monoclinic Ga5As3Sb2 in Cm (biaxially strained by -1.2% in the (001) plane) was studied in PBEsol, where its largest Sb–ligand distance in the first coordination shell equals 2.629 Å and its strain component in the direction normal to (001) equals 0.872 %.

In2AlAs2Sb in Imm2 (+2.4% biaxial strain in the (010) plane) was studied in PBEsol, where its largest Sb–ligand distance in the first coordination shell equals 2.810 Å and its strain component in the direction normal to (010) equals -1.547 %.